Computed values

[r²SCAN+rVV10] lone gallium atom on a free-standing one-layer 1T-HfS2 membrane with two S vacancies, one in each face and as near each other as possible (remark: this method missed its lab check; may not be converged): energy at the top of the pass-through barrier, relative to the atom far from the sheet = -2.13 eV, E_f of the penetration transition state (μ_Ga = bulk Ga) = 0.90 eV, energy relative to an adatom on the pristine sheet at the transition state for passing through = 0.08 eV